DFT results

- Si dangling bond (backed by two O and one Si) with added S near the interface of SiO2 on Si(001) (model 2), at a depth of 0.9 Å in amorphous SiO₂ from interface 1: TASK (remark: one site in one model; one charge is only metastable; a lower structure may be missing; the passivant also bonds to other atoms; includes a wider rearrangement of the stack; its rebonding leaves an atom further out short of a bond; the same calculation in HSE06 missed its lab check) transition level above valence band of Si (+1/0) -2.19 eV
- B substituting for the Si atom at a dangling-bond site (three Si back bonds) near the Si₂N₂O/Si(001) interface, at a depth of 1.0 Å in the Si from interface 2: r²SCAN (remark: one site in one model; the same calculation in HSE06 missed its lab check) transition level above valence band of Si (0/-1) 0.55 eV
- an O vacancy with added Cl near the interface of HfO2 on Si(001), 0.3 Å into the amorphous HfO2 from interface 1, the upper (001) face of Si against HfO2: r²SCAN (remark: one site in one model; one charge is only metastable; the defect moves or rebonds away from this site; includes a wider rearrangement of the stack; the same calculation in HSE06 missed its lab check) transition level above valence band of Si (+1/-1) 1.13 eV
- Si vacancy near the interface in a HfO₂/SiO₂/Si(001) stack, at a depth of 1.7 Å in the Si from interface 1, between its upper (001) surface and SiO₂, site bound to 4 Si: r²SCAN (remark: one site in one model; a nearby site is lower; a lower state of another sort isn't counted; the defect moves or rebonds away from this site; includes a wider rearrangement of the stack; the same calculation in HSE06 missed its lab check) transition level above valence band of Si (+1/0) 0.04 eV
- silicon vacancy close to the Si(001)/Si₄O₅N₂ interface, 0.6 Å inside Si, measured from interface 2, 2 O + 2 Si bonded: HSE (remark: one site in one model; one charge is only metastable; includes a wider rearrangement of the stack; the carrier is trapped on other atoms nearby; its rebonding leaves an atom further out short of a bond; this method missed its lab check) transition level above valence band of Si (+2/+1) -0.09 eV, transition level below conduction band of Si (+2/+1) 1.21 eV, transition level above valence band of amorphous Si4O5N2 (+2/+1) 2.12 eV, transition level below conduction band of amorphous Si4O5N2 (+2/+1) 3.88 eV
- near-interface H interstitial in Si₃N₄/Si(111), 0.3 Å into the Si from interface 1, bonded to 1 N at charge +1, bonded to 1 Si at charge -1: HSE (remark: one site in one model; one charge is only metastable; its depth differs with its charge; this method missed its lab check) transition level above valence band of Si (+1/0) 1.65 eV, transition level below conduction band of Si (+1/0) -0.52 eV, transition level above valence band of amorphous Si3N4 (+1/0) 3.14 eV, transition level below conduction band of amorphous Si3N4 (+1/0) 1.30 eV, transition level above valence band of Si (+1/-1) 1.49 eV, transition level below conduction band of Si (+1/-1) -0.36 eV
- H_i near the interfaces of the Hf₀.₅Zr₀.₅O₂/SiO₂/Si(001) stack, 2.1 Å on the SiO₂ side of interface 2, the first interface of SiO₂ with Hf₀.₅Zr₀.₅O₂, bonds to 1 O (q = +1), to 1 Hf (q = -1): r²SCAN (remark: one site in one model; one charge is only metastable; not converged with the cell's size; the same calculation in HSE06 missed its lab check) transition level above valence band of Si (+1/-1) -0.01 eV
- near-interface O interstitial in Al₂O₃/Si(001), 0.6 Å into the Si from interface 2, the lower (001) face of Si against Al2O3, bonded to 2 Si at charge 0, bonded to 2 Al at charge -2: TASK (remark: one site in one model; a metastable level in HSE06; not converged with the cell's size; its depth differs with its charge; the same calculation in HSE06 missed its lab check) transition level above valence band of Si (-1/-2) 0.34 eV